Simulation summary

a-In–Ga–Zn–O with cation ratio In:Ga:Zn = 5:1:3, In atom (neighbours O at 2.06, 2.06, 2.06, 2.09 and 2.25 Å; nearest metal Ga at 3.05 Å), melt-quench model no. 6, without defects by LAK ΔSCF on r2SCAN geometries (remark: not checked against measurements; a learned potential made the glass) => In 3d BE shift vs. mean In BE of the defect-free film -0.13 eV